* AgSn4 [#12], point defect V(Ag)⁰, 30-atom host supercell: r2SCAN meta-GGA mean outward shift of the defect site's first shell of neighbours -0.205 Å, largest shift of a host atom 0.480 Å
* NaNpCO5 [Pmn21]: PBEsol+U+D3(BJ) largest spin moment on one atom 1.541 μB
* ordered Ba0.5Ca0.5O [#62]: MACE-MPA-0 (machine-learned potential) volume 18 Å³ per atom
* AgNbO3 [#14]: SevenNet-0 (machine-learned potential) formation energy -1.8 eV per atom